Computed values

Q: What does r²SCAN give for V5Si3B (P63/mcm)?
A: The mean atomic volume is 12 Å³/atom.

Task: estimate the r2SCAN, from the optical spectrum result for Na4Cu2GeSbS2 (I4/mmm).
Answer: Drude plasma frequency 4.77 eV